With DFT (PBE), we obtain for a Cu substitutional on Mg in monoclinic Hf1 Mg1 O7 Si2 [#5] (site fraction 1/4) a lattice constant a of 6.627 Å, a lattice constant b of 8.491 Å, a lattice constant c of 4.763 Å, a mean distance from the doped site to its 6 nearest neighbours of 2.296 Å and a change in volume per atom of 0.329 %.

Calculations on Ta4NbVC2N4 [P3m1] with DFT (PBEsol) (remark: doubtful: it includes the strain energy of another functional's geometry) yield a formation energy of -1.14 eV per atom.

With PW91, we obtain for a thin (010)-oriented layer of ordered Mg<sub>0.5</sub>Zn<sub>0.5</sub>O (thickness ≈ 11 Å, indexed as {10-10} in the underlying hexagonal cell, Cu substituted for the outermost Mg) a density of states within about 0.2 eV of the Fermi level of 0.314 states/eV per atom, a spin polarisation near the Fermi level of -24.81 % and a largest spin moment on one atom of 0.379 μB.

Calculations on a thin (0001)-oriented layer of Al<sub>2</sub>O<sub>3</sub> (aluminium oxide) (thickness ≈ 9 Å, Sc substituted for the outermost Al) with DFT (PBE) yield a calculated band gap of 1.71 eV.